r2SCAN+rVV10//rev-vdW-DF2 gives the reaction Mo(C6H6)2* + O* → Mo(cyclo[CCHCHCHCHCH])(C6H6)* + OH* on Mo(110) (remark: this method puts whole depositions too far uphill) a Δ_rE for separately adsorbed species of -2.69 eV.
RPBE//rev-vdW-DF2 predicts that OH* + * → H* + O* on Ru(10-11), with * a surface site (remark: not checked against measurements) has a Δ_rE for separately adsorbed species of -0.60 eV.